Computed values

## antipolar Pbca Hf0.5Zr0.5O2 (210) slab in vacuum (8 cation layers), indexed on a 10.0 × 5.2 × 5.1 Å cell, Hf and Zr in alternate planes, with 3 H2O taken up on each face per 73 Å² cell
r2SCAN+rVV10 results
remark: not checked against measurements; sensitive to the arrangement of H
mean bond length in cation layer 1 (counted from the face with the higher vacuum level): 2.098 Å
mean bond length in cation layer 2 (counted from the face with the higher vacuum level): 2.139 Å
mean bond length in cation layer 3 (counted from the face with the higher vacuum level): 2.138 Å
mean bond length in cation layer 4 (counted from the face with the higher vacuum level): 2.141 Å
mean bond length in cation layer 5 (counted from the face with the higher vacuum level): 2.142 Å
mean bond length in cation layer 6 (counted from the face with the higher vacuum level): 2.138 Å

## a free-standing (110) film of 8 cation layers cut from tetragonal (P42/nmc) HfO2, indexed on a 3.6 × 3.6 × 5.2 Å cell, bare
r2SCAN+rVV10 results
remark: not checked against measurements; it may have no barrier to the lower form; only metastable
mean bond length in cation layer 1 (counted from the face with the higher vacuum level): 2.058 Å
mean bond length in cation layer 2 (counted from the face with the higher vacuum level): 2.125 Å
mean bond length in cation layer 3 (counted from the face with the higher vacuum level): 2.143 Å
mean bond length in cation layer 4 (counted from the face with the higher vacuum level): 2.138 Å
mean bond length in cation layer 5 (counted from the face with the higher vacuum level): 2.144 Å
mean bond length in cation layer 6 (counted from the face with the higher vacuum level): 2.139 Å

## freestanding Ga2O3 membrane with (-201) faces and 6 cation layers, taken from the β polymorph (C2/m), indexed on a 12.2 × 3.0 × 5.8 Å cell, 2×1 cell, with 2 × (O added as a peroxide) on each face per 45 Å² cell
r2SCAN+rVV10 results
remark: not checked against measurements
mean bond length in cation layer 1 (counted from the surface, mean of both faces): 1.915 Å
mean bond length in cation layer 2 (counted from the surface, mean of both faces): 1.891 Å
mean bond length in cation layer 3 (counted from the surface, mean of both faces): 1.933 Å